Relaxed structures from a DFT study of interstitial C near the interface of SiO2 on 4H-SiC(11-20)

They can include metastable forms and reference structures, such as a clean host or a free molecule. Learned potentials proposed many of the starting structures, and made any amorphous part.

A periodic cell (C81H4O57Si106), relaxed in r2SCAN:
248
Lattice="10.6618 0 0 0 10.0772 0 0.455 0.5969 26.1351" pbc="T T T"
C 8.107 2.101 0.518
Si 2.844 0.17 0.637
C 2.829 2.084 0.587
C 6.447 9.507 0.608
Si 8.148 0.198 0.706
Si 4.577 5.176 0.726
C 4.56 7.059 0.666
C 10.043 7.196 0.75
Si 6.349 7.614 0.666
C 1.112 9.571 0.723
Si 1.024 2.647 0.772
Si 6.336 2.713 0.768
C 0.944 4.538 0.786
C 6.341 4.585 0.821
Si 9.922 5.33 0.802
Si 1.157 7.69 0.88
Si 9.026 2.714 2.136
Si 5.47 0.145 2.166
Si 0.153 0.162 2.214
Si 3.702 2.67 2.189
C 3.688 4.554 2.247
C 7.273 7.099 2.226
Si 9.047 7.764 2.24
C 3.701 9.618 2.209
C 9.036 9.651 2.23
C 0.133 2.047 2.261
C 5.467 2.034 2.259
C 9.03 4.604 2.279
Si 1.916 5.174 2.287
Si 7.253 5.213 2.312
Si 3.729 7.716 2.251
C 1.98 7.056 2.359
C 2.801 2.057 3.743
C 8.141 2.08 3.721
C 6.373 9.61 3.728
Si 2.814 0.164 3.754
Si 8.143 0.187 3.76
Si 1.021 2.677 3.795
Si 6.358 2.676 3.784
C 1.024 4.563 3.817
C 6.354 4.567 3.817
Si 4.583 5.197 3.787
Si 9.915 5.207 3.811
C 4.614 7.096 3.777
C 9.92 7.11 3.786
Si 1.04 7.722 3.827
Si 6.384 7.727 3.768
C 1.036 9.608 3.766
Si 0.141 0.166 5.309
Si 5.474 0.163 5.287
C 0.135 2.057 5.326
C 5.47 2.055 5.317
Si 3.691 2.68 5.295
Si 9.022 2.688 5.293
C 3.693 4.57 5.321
C 9.023 4.575 5.335
Si 1.919 5.2 5.341
Si 7.247 5.203 5.34
C 1.927 7.096 5.348
C 7.258 7.1 5.313
Si 3.705 7.721 5.312
Si 9.029 7.73 5.32
C 3.697 9.609 5.297
C 9.023 9.62 5.303
Si 2.805 0.164 6.84
Si 8.134 0.169 6.843
C 2.8 2.059 6.835
C 8.131 2.063 6.838
C 4.589 7.097 6.845
Si 6.364 7.724 6.847
C 6.358 9.612 6.834
Si 1.022 2.683 6.865
Si 6.354 2.682 6.857
C 1.027 4.571 6.874
C 6.357 4.572 6.869
Si 4.583 5.202 6.858
Si 9.914 5.206 6.866
C 9.918 7.102 6.857
Si 1.033 7.724 6.871
C 1.027 9.613 6.852
C 5.462 2.06 8.395
C 10.791 2.062 8.407
Si 3.684 2.682 8.379
Si 9.016 2.687 8.387
C 3.693 4.571 8.394
C 9.024 4.575 8.396
Si 1.918 5.204 8.408
Si 7.249 5.205 8.4
C 1.922 7.1 8.402
C 7.253 7.1 8.384
Si 3.698 7.721 8.38
Si 9.028 7.726 8.391
C 3.688 9.61 8.38
C 9.018 9.615 8.383
Si 5.464 10.242 8.38
Si 10.795 10.246 8.393
C 2.789 2.055 9.907
C 8.121 2.062 9.925
Si 6.345 2.684 9.941
C 1.03 4.574 9.947
C 6.361 4.573 9.938
Si 4.585 5.2 9.931
Si 9.917 5.206 9.928
C 4.592 7.094 9.904
C 9.923 7.101 9.925
Si 1.033 7.727 9.936
Si 6.367 7.724 9.918
C 1.014 9.618 9.934
C 6.348 9.614 9.921
Si 2.793 10.239 9.92
Si 8.125 10.244 9.921
Si 1.015 2.686 9.953
Si 3.668 2.677 11.44
C 7.279 7.101 11.446
Si 3.703 7.71 11.433
C 5.444 2.064 11.485
C 10.773 2.078 11.514
Si 9.002 2.688 11.465
C 3.695 4.559 11.465
C 9.034 4.577 11.461
Si 1.929 5.207 11.483
Si 7.256 5.204 11.47
C 1.928 7.101 11.465
Si 9.049 7.732 11.464
C 3.677 9.6 11.459
C 9.006 9.619 11.458
Si 5.442 10.249 11.459
Si 10.782 10.255 11.478
C 2.734 2.033 12.919
C 4.646 7.034 12.904
C 8.082 2.045 12.996
Si 6.328 2.686 13.044
C 6.376 4.568 13.025
Si 4.595 5.156 13.01
Si 9.947 5.229 12.978
C 9.95 7.111 13.01
Si 1.069 7.741 13.017
Si 6.381 7.736 12.957
C 0.996 9.617 13.014
C 6.303 9.627 12.992
Si 2.762 10.231 12.994
Si 8.081 10.225 12.992
Si 1.016 2.723 13.067
C 1.078 4.62 13.056
Si 3.563 2.592 14.445
Si 8.97 2.729 14.443
Si 3.85 7.678 14.401
C 9.032 4.608 14.485
Si 7.281 5.297 14.505
C 2.069 7.205 14.538
C 7.257 7.157 14.504
Si 9.016 7.699 14.536
C 3.716 9.52 14.485
C 8.983 9.555 14.473
Si 10.692 10.217 14.514
C 5.352 2.038 14.572
C 10.714 2.035 14.588
C 3.719 4.496 14.593
Si 1.987 5.324 14.608
Si 5.444 10.22 14.585
H 8.493 9.934 15.377
H 2.862 2.078 15.637
O 4.749 7.257 15.736
O 0.955 5.051 15.836
O 3.056 9.476 15.812
O 6.193 9.461 15.84
O 5.46 2.691 15.889
O 6.426 5.003 15.868
Si 10.009 5.306 15.927
O 9.694 6.918 15.863
O 0.556 9.471 15.868
O 8.438 2.333 15.961
O 0.329 2.425 15.997
Si 4.976 4.284 15.997
Si 6.285 7.813 15.97
Si 1.776 8.409 15.963
Si 9.671 2.791 16.945
O 9.593 4.411 17.228
O 1.636 7.611 17.349
O 4.324 4.623 17.422
O 6.923 7.471 17.422
O 9.657 2.029 18.333
Si 1.682 7.817 18.947
Si 7.122 8.113 18.907
Si 4.505 4.308 18.989
O 8.557 8.874 18.976
O 5.815 9.048 19.126
O 3.25 8.082 19.234
O 3.916 2.864 19.313
O 6.075 4.314 19.347
O 0.575 8.936 19.34
O 3.728 10.472 19.627
O 1.349 6.493 19.824
Si 9.28 2.102 19.9
O 3.723 5.388 19.877
Si 4.378 9.042 19.86
Si 9.783 9.208 20.003
O 7.725 2.438 20.119
O 7.131 7.054 20.117
O 1.66 1.977 20.245
Si 3.256 1.762 20.261
O 9.637 0.657 20.485
Si 6.834 3.674 20.626
O 10.125 3.223 20.692
Si 2.428 5.735 20.776
Si 0.947 3.002 21.276
O 7.69 4.846 21.317
O 1.727 4.411 21.351
O 9.669 8.369 21.373
O 4.58 8.651 21.415
Si 7.085 6.318 21.554
O 5.772 3.213 21.727
O 3.666 1.791 21.823
O 2.95 6.646 22.017
O 5.564 6.309 22.118
Si 4.362 7.367 22.377
Si 4.967 2.196 22.667
O 7.976 7.003 22.706
O 0.963 2.356 22.756
Si 8.906 8.31 22.787
O 5.875 0.914 22.986
O 7.989 9.587 23.128
Si 7.18 0.67 23.906
O 8.072 2.029 23.914
O 4.409 7.879 23.909
O 4.55 2.907 24.043
O 10.025 3.793 24.035
O 10.003 8.104 23.958
Si 0.845 3.144 24.153
O 2.226 4.011 24.339
O 7.584 4.561 24.437
O 1.617 10.481 24.438
Si 8.641 3.303 24.737
Si 3.639 3.662 25.122
Si 3.993 8.342 25.389
Si 10.252 8.845 25.357
C 1.09 9.985 25.415
O 6.514 10.469 25.379
O 4.315 5.093 25.539
Si 7.77 5.783 25.513
O 7.46 7.409 25.473
O 9.23 10.109 25.532
O 3.977 9.97 25.553
O 0.703 2.522 25.654
H 6.016 2.874 25.742
O 9.378 5.632 25.701
O 2.471 7.785 25.693
H 1.914 5.532 26.044

A periodic cell (C81H4O57Si106, charge +1, net moment 1 μB), relaxed in r2SCAN:
248
Lattice="10.6618 0 0 0 10.0772 0 0.455 0.5969 26.1351" pbc="T T T"
C 8.13 2.108 0.511
C 2.854 2.091 0.587
C 6.467 9.519 0.615
Si 2.926 0.193 0.67
Si 8.168 0.206 0.712
Si 4.596 5.187 0.72
C 4.573 7.076 0.651
C 10.066 7.224 0.701
Si 6.364 7.627 0.671
Si 1.05 2.646 0.771
Si 6.354 2.724 0.766
C 0.96 4.538 0.77
C 6.359 4.598 0.816
Si 9.941 5.332 0.789
C 1.149 9.597 0.799
Si 1.17 7.689 0.868
Si 9.039 2.733 2.138
Si 5.508 0.16 2.181
Si 3.725 2.688 2.199
C 3.705 4.571 2.24
C 7.293 7.115 2.222
Si 3.75 7.721 2.249
Si 9.063 7.783 2.235
C 3.74 9.624 2.217
C 9.061 9.668 2.232
Si 0.16 0.204 2.283
C 5.489 2.048 2.257
C 0.15 2.07 2.259
C 9.051 4.625 2.271
Si 1.932 5.182 2.286
Si 7.27 5.229 2.312
C 1.99 7.075 2.346
C 2.821 2.072 3.741
C 8.16 2.096 3.718
C 6.398 9.623 3.733
Si 2.84 0.182 3.767
Si 8.162 0.205 3.773
Si 1.043 2.699 3.805
Si 6.377 2.693 3.79
C 1.042 4.581 3.813
C 6.373 4.582 3.813
Si 4.602 5.21 3.791
Si 9.933 5.222 3.814
C 4.632 7.109 3.772
C 9.939 7.125 3.77
Si 1.056 7.734 3.832
Si 6.404 7.74 3.774
C 1.062 9.623 3.779
Si 0.16 0.182 5.329
Si 5.494 0.178 5.298
C 0.153 2.073 5.324
C 5.488 2.07 5.315
Si 3.71 2.695 5.304
Si 9.04 2.705 5.3
C 3.71 4.584 5.318
C 9.041 4.591 5.331
Si 1.937 5.215 5.347
Si 7.264 5.217 5.345
C 1.944 7.11 5.344
C 7.275 7.114 5.311
Si 3.723 7.734 5.316
Si 9.045 7.744 5.321
C 3.718 9.623 5.298
C 9.044 9.635 5.305
Si 2.822 0.178 6.849
C 2.817 2.072 6.835
C 8.148 2.077 6.837
C 4.605 7.11 6.843
C 6.375 9.625 6.836
Si 8.15 0.183 6.851
Si 1.04 2.698 6.872
Si 6.37 2.697 6.864
C 1.043 4.585 6.872
C 6.373 4.585 6.868
Si 4.599 5.215 6.864
Si 9.93 5.219 6.871
C 9.934 7.116 6.851
Si 1.049 7.737 6.876
Si 6.38 7.737 6.852
C 1.045 9.626 6.856
C 5.477 2.072 8.395
C 10.806 2.075 8.406
Si 3.7 2.695 8.385
Si 9.031 2.7 8.394
C 3.707 4.583 8.393
C 9.038 4.588 8.395
Si 1.932 5.216 8.414
Si 7.263 5.217 8.406
C 1.936 7.112 8.401
C 7.267 7.112 8.383
Si 3.712 7.734 8.384
Si 9.041 7.739 8.395
C 3.704 9.622 8.381
C 9.033 9.628 8.384
Si 0.147 10.259 8.402
Si 5.479 10.255 8.387
C 2.802 2.067 9.906
C 8.134 2.074 9.927
Si 6.359 2.696 9.947
C 1.042 4.585 9.947
C 6.373 4.584 9.939
Si 4.598 5.212 9.936
Si 9.93 5.218 9.934
C 4.604 7.106 9.903
C 9.935 7.113 9.925
Si 1.044 7.739 9.94
Si 6.379 7.736 9.922
C 1.027 9.63 9.937
C 6.36 9.626 9.922
Si 2.805 10.251 9.926
Si 8.137 10.256 9.927
Si 1.028 2.698 9.959
Si 3.679 2.688 11.444
C 7.289 7.112 11.445
Si 3.713 7.721 11.434
C 5.456 2.074 11.486
C 10.784 2.088 11.516
Si 9.014 2.7 11.473
C 3.705 4.57 11.466
C 9.044 4.587 11.463
Si 1.939 5.218 11.488
Si 7.267 5.215 11.476
C 1.937 7.112 11.464
Si 9.059 7.743 11.468
C 3.688 9.611 11.46
C 9.017 9.63 11.46
Si 5.453 10.26 11.463
Si 10.792 10.267 11.484
C 2.743 2.042 12.918
C 4.654 7.043 12.901
C 8.093 2.055 13.002
Si 6.339 2.696 13.049
C 6.384 4.578 13.027
Si 4.603 5.166 13.013
Si 9.954 5.238 12.984
C 9.957 7.12 13.012
Si 6.389 7.746 12.957
Si 1.075 7.751 13.018
C 1.004 9.627 13.017
C 6.312 9.637 12.993
Si 2.769 10.241 12.997
Si 8.09 10.235 12.997
Si 1.026 2.733 13.072
C 1.085 4.629 13.057
Si 3.571 2.6 14.447
Si 3.852 7.687 14.395
Si 8.979 2.737 14.456
C 9.037 4.617 14.492
Si 7.285 5.304 14.512
C 2.073 7.213 14.534
C 7.263 7.164 14.502
Si 9.022 7.708 14.54
C 3.722 9.529 14.486
C 8.991 9.564 14.477
Si 10.7 10.226 14.521
C 5.36 2.047 14.575
C 10.726 2.044 14.596
C 3.725 4.505 14.593
Si 1.993 5.332 14.609
Si 5.45 10.229 14.587
H 8.498 9.944 15.38
H 2.869 2.084 15.637
O 4.746 7.259 15.729
O 0.962 5.062 15.837
O 3.062 9.48 15.814
O 6.196 9.466 15.84
O 5.466 2.7 15.891
O 6.424 5.015 15.874
Si 10.016 5.317 15.932
O 9.698 6.928 15.867
O 0.562 9.476 15.874
O 8.456 2.34 15.978
O 0.345 2.432 16.006
Si 4.976 4.291 16
Si 6.279 7.817 15.956
Si 1.782 8.413 15.961
Si 9.691 2.802 16.956
O 9.607 4.422 17.236
O 1.636 7.602 17.34
O 4.307 4.61 17.427
O 6.896 7.463 17.412
O 9.696 2.053 18.357
Si 1.662 7.749 18.94
Si 7.071 8.108 18.889
Si 4.481 4.241 18.98
O 8.518 8.846 18.976
O 5.767 9.053 19.113
O 3.975 2.748 19.258
O 6.048 4.298 19.348
O 3.239 7.965 19.258
O 0.554 8.864 19.356
O 3.584 10.375 19.629
O 1.307 6.414 19.797
Si 4.331 8.989 19.847
Si 9.276 2.067 19.911
O 3.645 5.235 19.92
Si 9.755 9.158 19.989
O 7.718 2.414 20.103
O 7.043 7.037 20.09
Si 3.244 1.716 20.23
O 1.661 2.015 20.245
O 9.628 0.609 20.471
Si 6.829 3.651 20.606
O 10.09 3.148 20.792
Si 2.365 5.682 20.79
Si 0.932 2.966 21.322
O 7.666 4.841 21.297
O 9.611 8.319 21.364
O 4.564 8.623 21.41
O 1.638 4.408 21.457
Si 6.99 6.286 21.51
O 5.784 3.19 21.727
O 3.675 1.752 21.792
O 2.885 6.643 22.002
O 5.468 6.233 22.076
Si 4.312 7.333 22.352
Si 4.962 2.179 22.644
O 7.81 7.023 22.682
Si 8.807 8.268 22.747
O 1.011 2.279 22.807
O 5.863 0.9 22.998
O 8.003 9.601 23.146
Si 7.172 0.678 23.905
O 8.079 2.028 23.92
O 4.39 7.859 23.89
O 9.856 7.947 23.946
O 4.523 2.887 24.023
Si 0.866 3.159 24.144
O 10.049 3.79 24.051
O 2.229 4.031 24.362
O 7.604 4.569 24.431
Si 8.648 3.306 24.733
O 0.837 9.725 24.691
Si 3.662 3.672 25.115
Si 10.132 8.752 25.281
Si 4.005 8.338 25.369
O 6.518 10.476 25.388
O 4.339 5.098 25.53
Si 7.785 5.792 25.508
O 7.491 7.426 25.483
O 3.931 9.983 25.52
O 0.755 2.452 25.628
O 9.271 10.087 25.557
C 1.395 10.421 25.561
H 6.034 2.889 25.735
O 9.394 5.639 25.694
O 2.474 7.808 25.682
H 1.934 5.534 26.032

A periodic cell (C81H4O57Si106, charge +1, net moment 1 μB), relaxed in r2SCAN:
248
Lattice="10.6618 0 0 0 10.0772 0 0.455 0.5969 26.1351" pbc="T T T"
C 8.145 2.114 0.514
Si 2.859 0.192 0.638
C 2.862 2.095 0.584
C 4.568 7.087 0.641
C 6.519 9.514 0.581
Si 8.22 0.215 0.7
Si 4.594 5.191 0.716
C 10.066 7.204 0.728
Si 6.369 7.628 0.667
Si 1.049 2.607 0.757
Si 6.362 2.722 0.766
C 0.956 4.514 0.763
C 6.36 4.599 0.814
Si 9.947 5.315 0.802
Si 1.165 7.749 0.874
C 1.188 9.577 0.951
Si 9.046 2.734 2.149
Si 5.515 0.158 2.165
Si 3.728 2.682 2.191
C 3.706 4.569 2.235
C 7.288 7.114 2.223
Si 3.742 7.726 2.246
C 3.738 9.626 2.197
C 9.055 9.666 2.244
Si 0.161 0.2 2.301
C 5.496 2.045 2.253
C 0.147 2.071 2.264
C 9.048 4.624 2.278
Si 1.928 5.172 2.278
Si 7.268 5.228 2.315
C 1.986 7.064 2.338
Si 9.058 7.785 2.251
C 2.823 2.071 3.737
C 8.16 2.095 3.722
C 6.392 9.623 3.731
Si 2.841 0.179 3.762
Si 8.157 0.204 3.776
Si 1.042 2.697 3.802
Si 6.377 2.691 3.79
C 1.042 4.58 3.813
C 6.37 4.581 3.813
Si 4.598 5.209 3.788
Si 9.933 5.221 3.819
C 4.627 7.108 3.768
C 9.938 7.124 3.778
Si 1.059 7.733 3.833
Si 6.398 7.74 3.775
C 1.064 9.62 3.814
Si 0.158 0.182 5.343
Si 5.491 0.178 5.297
C 0.153 2.073 5.327
C 5.487 2.07 5.315
Si 3.709 2.693 5.301
Si 9.04 2.704 5.303
C 3.709 4.583 5.317
C 9.039 4.591 5.334
Si 1.936 5.213 5.347
Si 7.262 5.217 5.345
C 1.944 7.108 5.346
C 7.272 7.114 5.311
Si 3.721 7.735 5.316
Si 9.043 7.745 5.326
C 3.718 9.623 5.298
C 9.04 9.636 5.31
Si 2.821 0.178 6.849
C 2.816 2.072 6.834
C 8.146 2.077 6.84
C 4.603 7.11 6.843
C 6.373 9.626 6.837
Si 8.148 0.183 6.854
Si 1.039 2.699 6.873
Si 6.369 2.697 6.864
C 1.042 4.586 6.873
C 6.372 4.586 6.869
Si 4.598 5.215 6.863
Si 9.929 5.22 6.873
C 9.933 7.116 6.855
Si 1.048 7.738 6.878
Si 6.378 7.738 6.853
C 1.043 9.626 6.868
C 5.476 2.073 8.396
C 10.805 2.076 8.409
Si 3.698 2.696 8.384
Si 9.03 2.701 8.395
C 3.706 4.584 8.393
C 9.037 4.589 8.397
Si 1.931 5.217 8.414
Si 7.262 5.218 8.406
C 1.935 7.113 8.403
C 7.266 7.113 8.384
Si 3.711 7.735 8.384
Si 9.04 7.74 8.397
C 3.702 9.623 8.382
C 9.031 9.629 8.388
Si 0.145 10.26 8.408
Si 5.478 10.256 8.387
C 2.801 2.068 9.907
C 8.133 2.076 9.929
Si 6.357 2.697 9.947
C 1.041 4.587 9.948
C 6.372 4.586 9.94
Si 4.596 5.214 9.935
Si 9.929 5.219 9.935
C 4.603 7.107 9.904
C 9.934 7.114 9.927
Si 1.043 7.74 9.941
Si 6.378 7.738 9.922
C 1.026 9.631 9.942
C 6.359 9.627 9.924
Si 2.804 10.253 9.926
Si 8.135 10.258 9.929
Si 1.027 2.7 9.96
Si 3.678 2.69 11.444
C 7.288 7.114 11.447
Si 3.712 7.723 11.435
C 5.455 2.077 11.487
C 10.782 2.091 11.518
Si 9.013 2.702 11.473
C 3.704 4.572 11.466
C 9.043 4.589 11.465
Si 1.938 5.22 11.489
Si 7.266 5.217 11.476
C 1.937 7.114 11.466
Si 9.058 7.746 11.469
C 3.687 9.613 11.462
C 9.016 9.632 11.463
Si 5.451 10.262 11.464
Si 10.791 10.269 11.486
C 2.742 2.045 12.919
C 4.654 7.046 12.903
C 8.091 2.058 13.004
Si 6.337 2.699 13.049
C 6.383 4.581 13.029
Si 4.602 5.169 13.013
Si 9.953 5.241 12.985
C 9.956 7.123 13.014
Si 6.388 7.749 12.957
Si 1.075 7.754 13.018
C 1.003 9.63 13.019
C 6.311 9.64 12.995
Si 2.769 10.244 12.997
Si 8.089 10.238 12.997
Si 1.025 2.736 13.073
C 1.084 4.632 13.058
Si 3.57 2.604 14.447
Si 3.852 7.691 14.397
Si 8.977 2.741 14.455
C 9.036 4.62 14.494
Si 7.284 5.308 14.513
C 2.072 7.216 14.536
C 7.262 7.168 14.503
Si 9.021 7.712 14.541
C 3.722 9.532 14.487
C 8.99 9.567 14.478
Si 10.698 10.23 14.521
C 10.724 2.048 14.597
C 5.358 2.051 14.576
C 3.723 4.509 14.594
Si 1.992 5.336 14.61
Si 5.449 10.234 14.587
H 8.497 9.947 15.382
H 2.868 2.089 15.638
O 4.746 7.266 15.732
O 0.961 5.066 15.839
O 3.06 9.486 15.815
O 6.196 9.473 15.841
O 5.465 2.706 15.892
O 6.423 5.021 15.876
Si 10.015 5.32 15.932
O 9.696 6.931 15.869
O 0.56 9.482 15.876
O 8.453 2.344 15.978
O 0.343 2.435 16.008
Si 4.975 4.297 15.998
Si 6.28 7.824 15.956
Si 1.78 8.42 15.959
Si 9.688 2.806 16.955
O 9.606 4.425 17.238
O 1.633 7.613 17.341
O 4.305 4.62 17.425
O 6.903 7.478 17.414
O 9.685 2.054 18.356
Si 1.667 7.766 18.938
Si 7.073 8.121 18.89
Si 4.484 4.258 18.978
O 8.524 8.852 18.997
O 5.774 9.072 19.114
O 3.974 2.769 19.266
O 6.054 4.311 19.34
O 3.243 7.985 19.254
O 0.562 8.883 19.365
O 3.589 10.394 19.632
O 1.311 6.431 19.795
Si 4.335 9.007 19.845
Si 9.274 2.08 19.911
O 3.656 5.26 19.919
Si 9.765 9.175 20
O 7.715 2.421 20.114
O 7.037 7.048 20.089
Si 3.241 1.735 20.232
O 1.658 2.029 20.242
O 9.633 0.626 20.482
Si 6.826 3.664 20.603
O 10.089 3.172 20.779
Si 2.37 5.699 20.784
Si 0.928 2.988 21.315
O 7.664 4.852 21.297
O 1.644 4.425 21.447
O 9.642 8.345 21.389
O 4.567 8.637 21.407
Si 6.985 6.295 21.507
O 5.769 3.214 21.717
O 3.667 1.768 21.797
O 2.881 6.665 21.998
O 5.467 6.246 22.081
Si 4.312 7.349 22.35
Si 4.959 2.2 22.641
O 7.81 7.039 22.673
Si 8.8 8.283 22.748
O 0.997 2.294 22.793
O 5.873 0.921 22.972
O 8.019 9.624 23.146
O 1.735 9.826 23.576
Si 7.173 0.701 23.888
O 8.094 2.037 23.924
O 4.376 7.879 23.885
O 4.536 2.894 24.028
O 9.835 7.954 23.971
O 10.077 3.784 24.093
Si 0.888 3.133 24.164
O 2.242 4.03 24.348
O 7.622 4.571 24.43
C 1.084 9.446 24.408
Si 8.666 3.309 24.749
Si 3.664 3.675 25.119
Si 10.131 8.712 25.342
Si 4.004 8.37 25.366
O 6.536 10.458 25.363
O 4.341 5.106 25.523
Si 7.79 5.789 25.513
O 7.501 7.426 25.479
O 3.905 10.012 25.485
O 9.444 10.149 25.547
O 0.836 2.366 25.606
H 6.05 2.883 25.731
O 9.398 5.647 25.7
O 2.447 7.857 25.653
H 1.923 5.521 26.025

A periodic cell (C81H4O57Si106, charge +1, net moment 1 μB), relaxed in r2SCAN:
248
Lattice="10.6618 0 0 0 10.0772 0 0.455 0.5969 26.1351" pbc="T T T"
C 8.099 2.11 0.506
Si 2.803 0.147 0.631
C 2.82 2.075 0.593
C 6.412 9.515 0.605
Si 8.113 0.208 0.704
Si 4.574 5.188 0.714
C 4.554 7.076 0.654
C 10.045 7.221 0.729
Si 6.349 7.619 0.658
Si 1.034 2.655 0.84
Si 6.327 2.724 0.767
C 0.946 4.538 0.788
C 6.344 4.594 0.8
Si 9.926 5.351 0.777
C 1.081 9.517 0.762
Si 1.171 7.669 0.89
Si 9.019 2.732 2.138
Si 5.449 0.147 2.162
Si 0.123 0.174 2.234
Si 3.704 2.671 2.197
C 3.691 4.554 2.238
C 7.269 7.109 2.219
Si 9.045 7.773 2.231
C 3.676 9.616 2.196
C 9.01 9.661 2.221
C 5.464 2.037 2.255
C 0.117 2.059 2.296
C 9.029 4.624 2.258
Si 1.92 5.172 2.3
Si 7.25 5.225 2.303
Si 3.723 7.713 2.252
C 1.984 7.039 2.372
C 2.795 2.062 3.744
C 8.133 2.09 3.717
C 6.357 9.617 3.723
Si 2.801 0.169 3.753
Si 8.127 0.197 3.757
Si 1.014 2.686 3.818
Si 6.353 2.684 3.784
C 1.02 4.567 3.822
C 6.352 4.574 3.808
Si 4.582 5.202 3.785
Si 9.912 5.217 3.805
C 4.612 7.101 3.776
C 9.915 7.118 3.779
Si 1.036 7.723 3.828
Si 6.38 7.734 3.766
C 1.027 9.612 3.768
Si 0.133 0.171 5.315
Si 5.465 0.169 5.287
C 0.128 2.062 5.338
C 5.465 2.062 5.315
Si 3.688 2.686 5.298
Si 9.018 2.697 5.294
C 3.689 4.576 5.318
C 9.02 4.583 5.328
Si 1.915 5.208 5.345
Si 7.244 5.211 5.335
C 7.254 7.107 5.31
Si 3.7 7.727 5.312
Si 9.024 7.737 5.317
C 3.689 9.615 5.294
C 9.014 9.628 5.298
C 1.923 7.102 5.351
Si 2.799 0.17 6.841
Si 8.128 0.176 6.842
C 2.796 2.065 6.837
C 8.126 2.07 6.836
C 4.586 7.104 6.845
Si 6.36 7.731 6.846
C 6.352 9.619 6.833
Si 1.019 2.69 6.872
Si 6.35 2.69 6.856
C 1.024 4.578 6.876
C 6.354 4.579 6.866
Si 4.58 5.209 6.857
Si 9.911 5.214 6.863
C 9.914 7.11 6.854
Si 1.029 7.731 6.873
C 1.021 9.619 6.854
C 5.459 2.066 8.395
C 10.788 2.069 8.411
Si 3.682 2.689 8.379
Si 9.014 2.694 8.384
C 3.691 4.577 8.394
C 9.022 4.582 8.394
Si 1.916 5.211 8.409
Si 7.247 5.212 8.398
C 1.919 7.107 8.404
C 7.25 7.107 8.383
Si 3.695 7.728 8.381
Si 9.025 7.733 8.39
C 3.685 9.616 8.381
C 9.014 9.622 8.382
Si 5.461 10.248 8.38
Si 10.791 10.252 8.395
C 2.787 2.062 9.908
C 8.119 2.069 9.923
Si 6.344 2.691 9.938
C 1.029 4.581 9.949
C 6.359 4.579 9.939
Si 4.584 5.208 9.93
Si 9.916 5.214 9.925
C 4.591 7.101 9.907
C 9.922 7.108 9.925
Si 1.032 7.734 9.937
Si 6.366 7.731 9.919
C 1.013 9.625 9.937
C 6.346 9.62 9.922
Si 2.791 10.246 9.921
Si 8.123 10.25 9.92
Si 1.013 2.694 9.954
Si 3.666 2.685 11.437
Si 3.703 7.717 11.436
C 5.441 2.069 11.484
C 10.772 2.084 11.517
Si 9.001 2.696 11.458
C 3.695 4.566 11.468
C 9.034 4.583 11.461
Si 1.929 5.215 11.484
Si 7.257 5.212 11.468
C 1.928 7.108 11.468
C 7.279 7.108 11.45
Si 9.05 7.739 11.464
C 3.677 9.607 11.463
C 9.007 9.626 11.459
Si 5.442 10.254 11.46
Si 10.782 10.262 11.479
C 2.735 2.039 12.922
C 4.647 7.042 12.911
C 8.076 2.049 12.988
Si 6.325 2.693 13.033
C 6.375 4.574 13.028
Si 4.596 5.165 13.01
Si 9.95 5.238 12.975
C 9.952 7.119 13.012
Si 1.072 7.748 13.019
Si 6.384 7.741 12.962
C 0.998 9.624 13.018
C 6.305 9.632 12.996
Si 2.765 10.237 12.996
Si 8.084 10.229 12.991
Si 1.015 2.731 13.065
C 1.08 4.628 13.06
Si 3.557 2.603 14.445
Si 8.967 2.738 14.424
Si 3.858 7.682 14.412
C 9.036 4.616 14.483
Si 7.287 5.303 14.505
C 2.073 7.215 14.546
C 7.259 7.163 14.515
Si 9.02 7.705 14.54
C 3.719 9.53 14.495
C 8.985 9.561 14.476
Si 10.695 10.22 14.518
C 5.353 2.041 14.584
C 10.712 2.039 14.581
C 3.721 4.504 14.6
Si 1.986 5.332 14.611
Si 5.457 10.22 14.59
H 8.494 9.942 15.38
H 2.867 2.088 15.644
O 0.959 5.06 15.845
O 4.755 7.263 15.752
O 3.06 9.49 15.817
O 8.42 2.343 15.935
O 5.476 2.698 15.88
O 6.436 5.006 15.874
Si 10.011 5.313 15.926
O 9.697 6.924 15.868
O 0.558 9.477 15.877
O 6.198 9.467 15.852
O 0.317 2.435 15.99
Si 4.984 4.297 15.992
Si 6.293 7.819 15.988
Si 1.781 8.418 15.97
Si 9.648 2.798 16.916
O 9.588 4.412 17.227
O 4.357 4.613 17.439
O 1.667 7.622 17.363
O 6.927 7.49 17.453
O 9.601 2.005 18.29
Si 7.156 8.135 18.933
Si 4.588 4.24 18.98
Si 1.733 7.786 18.961
O 8.6 8.892 18.982
O 4.264 2.683 19.219
O 5.843 9.073 19.166
O 3.324 7.969 19.252
O 6.131 4.428 19.398
O 0.639 8.918 19.376
O 3.609 10.369 19.692
Si 9.245 2.085 19.849
O 1.385 6.463 19.844
O 3.637 5.115 19.926
Si 4.397 8.995 19.881
O 1.812 2.219 19.997
Si 9.833 9.211 20.006
O 7.713 2.448 20.139
Si 3.366 1.772 20.17
O 7.201 7.101 20.171
O 9.696 0.679 20.457
O 10.127 3.23 20.596
Si 6.87 3.721 20.658
Si 2.435 5.698 20.817
Si 0.976 3.07 21.069
O 7.768 4.858 21.349
O 9.712 8.415 21.394
O 4.615 8.63 21.437
O 1.62 4.462 21.501
Si 7.192 6.345 21.601
O 3.649 1.886 21.769
O 5.8 3.254 21.754
O 3.041 6.59 22.019
O 5.669 6.329 22.171
Si 4.431 7.347 22.401
O 0.934 0.774 22.692
C 0.981 1.961 22.716
Si 4.973 2.22 22.651
O 8.121 6.99 22.753
Si 8.978 8.356 22.826
O 5.841 0.907 22.956
O 7.956 9.57 23.119
Si 7.135 0.643 23.903
O 8.016 2.013 23.902
O 10.031 3.642 23.942
O 4.418 7.872 23.921
O 4.524 2.884 24.038
O 10.13 8.289 23.964
Si 0.846 3.107 24.276
O 2.224 3.95 24.309
O 7.61 4.556 24.413
Si 8.611 3.268 24.73
Si 3.651 3.644 25.145
Si 3.962 8.347 25.386
Si 10.303 8.987 25.405
O 6.451 10.455 25.371
O 4.305 5.086 25.529
Si 7.793 5.782 25.497
O 7.48 7.407 25.471
O 0.962 9.977 25.533
O 3.861 9.988 25.478
O 9.148 10.122 25.511
O 0.701 2.486 25.74
H 6.009 2.884 25.737
O 9.412 5.6 25.653
O 2.469 7.744 25.702
H 1.941 5.523 26.055
